dissociation of adsorbed O$_3$ into adsorbed O$_2$ and O on Ir(211)
functional: harmonic transition-state theory on optB88-vdW//rev-vdW-DF2
remark: the same calculation in rev-vdW-DF2 missed its lab check on barriers; a stray imaginary mode, so a lower structure may lie near; it probably has a faster way to split; no saddle, as the path falls straight to the products
decadic logarithm of the forward rate coefficient in s⁻¹ at 200 °C: 12.1
decadic logarithm of the forward rate coefficient in s⁻¹ at 300 °C: 12.1
decadic logarithm of the forward rate coefficient in s⁻¹ at 400 °C: 12.1

Σ13 (320)[001] symmetric tilt grain boundary in CsCl-type RhAl
functional: PBEsol + Landauer transport
remark: the same calculation in r2SCAN missed its lab check on pure metals' clean boundaries
specific resistance (resistance × area): 3.82 fΩ m²
mean electron reflectivity: 62.4 %
areal Landauer conductance: 0.1634 ×10¹⁵ S/m²

H-terminated Ge(110), reaction Si2H6(g) + H* → SiH3* + SiH4(g) (exchange with a surface group; the molecule's Si atom gives one of its own H atoms to the leaving group, and takes the surface's) at a surface Ge atom, 1.36 nm² cell
functional: transition-state theory on ωB97M-V//r2SCAN+rVV10
remark: not checked against measurements
lg(r/s⁻¹) per free surface site, gas → TS, 1 Torr, 300 °C: -11.6
lg(r/s⁻¹) per free surface site, gas → TS, 1 Torr, 400 °C: -9.4
lg(r/s⁻¹) per free surface site, gas → TS, 1 Torr, 500 °C: -7.8
log10 k (s⁻¹) for barrier crossing from the adsorbed state, 300 °C: -3.7
log10 k (s⁻¹) for barrier crossing from the adsorbed state, 400 °C: -1.3
log10 k (s⁻¹) for barrier crossing from the adsorbed state, 500 °C: 0.5

SiBr$_2$ adspecies on the Si termination of Mo$_5$Si$_3$(110)
functional: detailed balance with unit sticking on rev-vdW-DF2
remark: this method missed its lab check on binding energies
desorption rate constant at 200 °C, log10(k/s⁻¹): -10.1
desorption rate constant at 300 °C, log10(k/s⁻¹): -5.4
desorption rate constant at 400 °C, log10(k/s⁻¹): -2.1

amorphous Al2O3 with 7.2 OH per nm², carrying the product of O-H* + RuO4 → O-RuO3(OH)*, reaction RuO3(OH)* + H2 → (RuO3(OH)·H2)* (with its H-H bond parted), 1.11 nm² cell
functional: r2SCAN+rVV10
remark: one patch of a glass that a learned potential made; the slab has a lower form
H-O distance at the transition state (a bond that the reaction forms, shorter of two): 1.79 Å
H-O distance at the transition state (a bond that the reaction forms, longer of two): 1.83 Å
H-H distance at the transition state, for a bond that the reaction breaks: 0.78 Å
lower limit of the transition-state imaginary frequency: 407 cm^-1
ZPE(TS) − ZPE(separated reactants): 0.09 eV

cleavage of the Si-Si bond in the Si model cluster SiH$_2$(SiH$_3$)-SiH$_3$ by HO$_2$⁻ in aqueous solution with retention of the anion's O-O bond, 3 further explicit waters, etchant at 1 mol/L, associative path
functional: DLPNO-CCSD(T)/CBS//B3LYP-D4 plus ωB97M-V/SMD solvation
remark: this method missed its lab check; the change with temperature is unreliable; rough, as its top isn't a saddle
per-bond log10 TST rate (rate in s⁻¹) for 1 M etchant at T = 80 °C: 0.8

ionizing collision of an electron with a free CaH$_2$ molecule producing CaH + H⁺ + 2e
functional: PBE0-D3(BJ)//ωB97X-D3(BJ)
remark: not checked against measurements
thermochemical reaction threshold ΔE(0 K): 16.00 eV

gas-phase ion-pair process e⁻ + Y(OH)$_2$ → Y(OH)⁺ + OH⁻ + e⁻
functional: PBE0-D3(BJ)//ωB97X-D3(BJ)
remark: not checked against measurements
thermochemical reaction threshold ΔE(0 K): 9.41 eV

wurtzite CdSe (P6$_3$mc), B-on-Cd substitution, with the pure elements as reservoirs
functional: rev-vdW-DF2 with HSE06 band edges
remark: not checked against measurements
defect formation enthalpy with the Fermi energy at midgap: 1.65 eV
ground-state defect charge for E$_F$ − E$_V$ = E$_g$/2: 1 e

AlAs, O in an interstitial position, neutral
functional: PBEsol (partly with r2SCAN force constants) + T-matrix and Boltzmann transport
remark: the same calculation in r2SCAN missed its lab check; from a small supercell, whose images affect the defect strongly; rough, as an atom is too loosely held to be harmonic
n$_{defect}$ for a 10% reduction in κ$_L$ at 300 K: 9.7e+18 per cm³
n$_{defect}$ for a 50% reduction in κ$_L$ at 300 K: 1.4e+20 per cm³

gaseous HfF2(OH)2, name: difluorodihydroxohafnium
functional: PBE0-D3(BJ)//ωB97X-D3(BJ)
remark: not checked against measurements; the ion is at best metastable
vertical detachment energy (VDE) of the anion: 1.64 eV

short-circuited Pt(111)/wurtzite AlN(0001)/Pt(111) capacitor, 16 cation planes thick, fcc Pt strained to fit the film, abrupt single-domain model
functional: PBEsol on r2SCAN+rVV10 geometries
remark: the same calculation in r2SCAN+rVV10 missed its lab check; an electrode reconstructed; includes any change in the interface's bonding
change in electron Schottky barrier height on polarization reversal (P away from minus toward the electrode): 0.02 eV

CH$_2$NH adsorbate on Mo(111)
functional: detailed balance with unit sticking on rev-vdW-DF2
remark: this method missed its lab check on binding energies
desorption rate constant at 200 °C, log10(k/s⁻¹): -7.5
desorption rate constant at 300 °C, log10(k/s⁻¹): -3.2
desorption rate constant at 400 °C, log10(k/s⁻¹): -0.2

AlSb (F-43m), B on Al's site, neutral, 1e20 defects/cm³
functional: r2SCAN + T-matrix and Boltzmann transport
remark: this method missed its lab check
κ$_L$ (300 K, defect mass perturbation only): 59.1 W/m-K
lattice thermal conductivity κ$_L$ at 300 K including only the force-constant perturbation of the defect: 35.9 W/m-K

vapor-phase oxidative addition (OA) step Ni(CO)$_3$ + CH$_3$CH$_2$I → Ni(C$_2$H$_5$)I(CO)$_3$
functional: r2SCAN-D4//ωB97X-D3(BJ)
remark: the same calculation in ωB97M-V missed its lab check on transition metals' reaction enthalpies; the path may end in a higher isomer of the product
ΔH$_r$(T = 298 K): -21.9 kJ/mol

amorphous Si$_2$N$_2$O (1.7 NH$_2$/nm², 3.4 OH/nm², 3.4 NH/nm²), reaction O-H* + HfCl4 → O-HfCl3* + HCl at a full inhibitor layer of (dimethylamino)trimethylsilane (bound by SiMe3(NMe2) + H* → SiC3H9* + C2H7N; 2.5 per nm²), less one molecule per cell,, 1.18 nm² cell, gas at 10 Pa
functional: transition-state theory on r2SCAN+rVV10
remark: not checked against measurements; its edge-sharing tetrahedra may be unusually reactive; no saddle was found; one patch of a glass that a learned potential made; the products lie above the transition state; the slab has a lower form; with estimated vibrations
log10 γ (γ = reaction probability per collision) at 250 °C: -1.0